VTa2TiC3 [R3m], silicon on the carbon site (Si(C)) (next to 3 Ta and 3 V), 1/12 substitution; HSE06 (remark: doubtful: the average over energy may be far from the value at the Fermi level itself, and can even change the other way); average DOS within approximately ±0.4 eV of the Fermi level 0.376 states/eV per atom
Ti5Ge3 [P6_3/mcm], scandium on the germanium site (ScGe), 1/12 substitution; PBEsol; average DOS within approximately ±0.4 eV of the Fermi level 0.850 states/eV per atom